Simulation summary

- ZrNbTi2Ge2Si6 (C2, no. 5): r²SCAN mean distance d_avg of the 10 nearest atoms from the Nb site 2.728 angstrom